At the r2SCAN meta-GGA level, C replacing Si at the Σ11 (113)[11̄0] STGB in fluorite-structure NiSi₂ (on a Si site at a distance of 0.7 Å from the grain boundary plane, 1 solute atom per 0.72 nm² of boundary) (remark: not checked against measurements; the solute relaxes over 1 Å off that site) shows a segregation energy from a substitutional site in bulk NiSi2 (negative if bound) of -0.33 eV.
According to r2SCAN meta-GGA, Si substituting for Ni at the coincidence interface of Si-terminated NiSi2(111) with Si-terminated 3C-SiC(111) (substituting on the most open Ni site, one antisite atom per 1.13 nm², matched at 9:13 surface cells, rotated by 13.9°, SiC strained by 2.9% and 2.9%) (remark: not checked against measurements; an idealized interface, with no sites tried inside the SiC) has a segregation energy from a substitutional site in bulk NiSi2 (negative if bound) of -0.14 eV.
At the r2SCAN meta-GGA level, S substituting for Ni at the metastable form of the coincidence interface of Si-terminated NiSi2(111) with O-terminated α-quartz SiO2(0001) (Ni-site substitutional solute 0.7 Å off the interface plane, 1 solute per 0.88 nm², 7:4 surface-cell ratio, 19.1° in-plane rotation, SiO₂ under 2.4% and 2.4% strain) (remark: not checked against measurements; an idealized interface, with no sites tried inside the SiO2; the partner has distorted; the clean interface may be only metastable; the solute relaxes over 1 Å off that site) shows a segregation energy from a substitutional site in bulk NiSi2 (negative if bound) of -4.10 eV.
At the RPBE level, Si substituting for Ni at the coincidence interface of Si-terminated NiSi2(111) with Ta-terminated WC-type TaN(0001) (one antisite in an interface area of 0.88 nm², surface-cell ratio 7:12, relative rotation 10.9°, mismatch accommodated in TaN (-1%, -1%)) (remark: not checked against measurements; an idealized interface, with no sites tried inside the TaN) shows a segregation energy from a substitutional site in bulk NiSi2 (negative if bound) (most stable site) of -0.96 eV.